Computed values

- Zn6S4TeSe (space group R3): GGA-PBEsol harmonic mean of the directional hole effective masses 0.346 m₀